At the GGA-PBEsol level, Co substitutionals on Si sites at the (101) TB in C54 TiSi2 (1.24 solute atoms nm⁻², cell setting with a shortest and c longest) (remark: not checked against measurements) shows an E_seg at the most stable site vs. the same site type in bulk TiSi2 (negative if bound) of -1.02 eV.
At the LAK on r²SCAN geometries level, a Ga atom (bonded to 4 O; 3.48 Å from the defect) at an O vacancy (charge 0; the missing O was bonded to 1 In and 2 Ga; nearest metals Ga at 1.6 Å, Ga at 1.6 Å, In at 2.3 Å, Ga at 3.5 Å and Ga at 3.8 Å) in a-InGaZnO (In:Ga:Zn = 2:3:1) (remark: such values missed their lab check; a learned potential made the glass) shows a NQCC C_Q for Ga-71 of 9.5 MHz.
At the r²SCAN+rVV10 on rescaled rev-vdW-DF2 geometries level, Sc in place of one Ni atom 0.7 Å below the Ni-terminated δ-Ni2Si(100) surface (axes b < a < c, Sc relaxes off the site) (remark: the same calculation in rev-vdW-DF2 missed its lab check on pure metals; the clean slab may be magnetic; run without spin, though it may be magnetic) shows a substitution energy of Sc for Ni relative to solid Sc and ferromagnetic bulk Ni of -0.30 eV.
At the r²SCAN+rVV10 level, the etch step (*Ge)GeCl3 + Br(g) → *Ge• + GeBrCl3(g) (Br• breaking the last Ge-Ge back bond; once the site has reacted with 2 Cl2) on Ge(100)(2×1)-Cl, one Cl atop each dimer atom (1.28 nm² supercell) (remark: not checked against measurements; includes the strain of a crowded layer) shows a product desorption energy of 0.34 eV.